DFT results

monolayer MoSe2 stacked on monolayer MoS2
functional: r²SCAN+rVV10 with HSE06 band edges
remark: this method failed a lab check: barrier for holes
barrier height for holes going from MoS2 to MoSe2: -0.615 eV

SrFI on HfNI
functional: r²SCAN+rVV10 with HSE06 band edges
remark: this method failed a lab check: barrier for holes
barrier height for holes going from HfNI to SrFI: 2.00 eV

monolayer antimonene stacked on monolayer PbI2
functional: r²SCAN+rVV10 with HSE06 band edges
remark: this method failed a lab check: barrier for holes
barrier height for holes going from PbI2 to antimonene: -1.91 eV

SnS2 on GeBi2Te4
functional: r²SCAN+rVV10 with HSE06 band edges
remark: this method failed a lab check: barrier for holes
barrier height for holes going from GeBi2Te4 to SnS2: 1.84 eV

monolayer GeI2 stacked on monolayer SnSe2
functional: r²SCAN+rVV10 with HSE06 band edges
remark: this method failed a lab check: barrier for holes
barrier height for holes going from SnSe2 to GeI2: -0.210 eV

monolayer PbI2 stacked on monolayer PtSeS
functional: r²SCAN+rVV10 with HSE06 band edges
remark: this method failed a lab check: barrier for holes
barrier height for holes going from PtSeS to PbI2: 0.0984 eV

monolayer SnSb2Te4 stacked on monolayer PtTe2
functional: r²SCAN+rVV10 with HSE06 band edges
remark: this method failed a lab check: barrier for holes
barrier height for holes going from PtTe2 to SnSb2Te4: 0.404 eV

monolayer SnS2 stacked on monolayer HfNBr
functional: r²SCAN+rVV10 with HSE06 band edges
remark: this method failed a lab check: barrier for holes
barrier height for holes going from HfNBr to SnS2: 0.394 eV

monolayer SnO stacked on monolayer MoxW1−xSe2 (x = 0.75)
functional: r²SCAN+rVV10 with HSE06 band edges
remark: this method failed a lab check: barrier for holes
barrier height for holes going from Mo0.75W0.25Se2 to SnO: 0.648 eV

WSi2N4 on ZrS2
functional: r²SCAN+rVV10 with HSE06 band edges
remark: unreliable, as it has next to no gap; this method failed a lab check: barrier for holes
barrier height for holes going from ZrS2 to WSi2N4: -1.34 eV

monolayer WSTe stacked on monolayer ZrNI
functional: r²SCAN+rVV10 with HSE06 band edges
remark: unreliable, as it has next to no gap; this method failed a lab check: barrier for holes
barrier height for holes going from ZrNI to WSTe: -0.698 eV

monolayer ScOBr stacked on monolayer WS2
functional: r²SCAN+rVV10 with HSE06 band edges
remark: this method failed a lab check: barrier for holes
barrier height for holes going from WS2 to ScOBr: 2.25 eV

monolayer CdI2 stacked on monolayer HfSSe
functional: r²SCAN+rVV10 with HSE06 band edges
remark: this method failed a lab check: barrier for holes
barrier height for holes going from HfSSe to CdI2: 0.481 eV

monolayer PbI2 stacked on monolayer Sb2Te3
functional: r²SCAN+rVV10 with HSE06 band edges
remark: this method failed a lab check: barrier for holes
barrier height for holes going from Sb2Te3 to PbI2: 1.64 eV

monolayer WS2 stacked on monolayer HfNCl
functional: r²SCAN+rVV10 with HSE06 band edges
remark: this method failed a lab check: barrier for holes
barrier height for holes going from HfNCl to WS2: -1.62 eV

monolayer CaI2 stacked on monolayer PtSe2
functional: r²SCAN+rVV10 with HSE06 band edges
remark: this method failed a lab check: barrier for holes
barrier height for holes going from PtSe2 to CaI2: 1.27 eV

monolayer WS2 stacked on monolayer ZrS2
functional: r²SCAN+rVV10 with HSE06 band edges
remark: this method failed a lab check: barrier for holes
barrier height for holes going from ZrS2 to WS2: -1.12 eV

PbO on In2Se3-down
functional: r²SCAN+rVV10 with HSE06 band edges
remark: this method failed a lab check: barrier for holes
barrier height for holes going from In2Se3-down to PbO: -0.0213 eV

monolayer PtTeS stacked on monolayer ZrSe2
functional: r²SCAN+rVV10 with HSE06 band edges
remark: this method failed a lab check: barrier for holes
barrier height for holes going from ZrSe2 to PtTeS: 0.441 eV

monolayer ScOBr stacked on monolayer Sb2Te3
functional: r²SCAN+rVV10 with HSE06 band edges
remark: this method failed a lab check: barrier for holes
barrier height for holes going from Sb2Te3 to ScOBr: 2.96 eV

monolayer MoTeS stacked on monolayer MoSe2
functional: r²SCAN+rVV10 with HSE06 band edges
remark: this method failed a lab check: barrier for holes
barrier height for holes going from MoSe2 to MoTeS: 0.568 eV

MoS2 on CdPSe3
functional: r²SCAN+rVV10 with HSE06 band edges
remark: this method failed a lab check: barrier for holes
barrier height for holes going from CdPSe3 to MoS2: -0.0146 eV

monolayer MgCl2 stacked on monolayer MoSeTe
functional: r²SCAN+rVV10 with HSE06 band edges
remark: this method failed a lab check: barrier for holes
barrier height for holes going from MoSeTe to MgCl2: 4.28 eV

monolayer SrFI stacked on monolayer InSe
functional: r²SCAN+rVV10 with HSE06 band edges
remark: this method failed a lab check: barrier for holes
barrier height for holes going from InSe to SrFI: 0.756 eV

monolayer CF stacked on monolayer GeS
functional: r²SCAN+rVV10 with HSE06 band edges
remark: this method failed a lab check: barrier for holes
barrier height for holes going from GeS to CF: 3.48 eV

WSeTe on PtO2
functional: r²SCAN+rVV10 with HSE06 band edges
remark: unreliable, as it has next to no gap; this method failed a lab check: barrier for holes
barrier height for holes going from PtO2 to WSeTe: -3.22 eV

monolayer Bi2Te2Se stacked on monolayer SnS2
functional: r²SCAN+rVV10 with HSE06 band edges
remark: this method failed a lab check: barrier for holes
barrier height for holes going from SnS2 to Bi2Te2Se: -1.64 eV

monolayer Bi2Te3 stacked on monolayer SiH
functional: r²SCAN+rVV10 with HSE06 band edges
remark: this method failed a lab check: barrier for holes
barrier height for holes going from SiH to Bi2Te3: 0.0724 eV

monolayer MoSe2 stacked on monolayer CdPSe3
functional: r²SCAN+rVV10 with HSE06 band edges
remark: this method failed a lab check: barrier for holes
barrier height for holes going from CdPSe3 to MoSe2: -0.607 eV

monolayer BN stacked on monolayer GeSe
functional: r²SCAN+rVV10 with HSE06 band edges
remark: this method failed a lab check: barrier for holes
barrier height for holes going from GeSe to BN: 1.76 eV

monolayer In2Se3-oct stacked on monolayer GeSe
functional: r²SCAN+rVV10 with HSE06 band edges
remark: unreliable, as it has next to no gap; this method failed a lab check: barrier for holes
barrier height for holes going from GeSe to In2Se3-oct: 1.25 eV

TeO2 on SnS2
functional: r²SCAN+rVV10 with HSE06 band edges
remark: this method failed a lab check: barrier for holes
barrier height for holes going from SnS2 to TeO2: -0.760 eV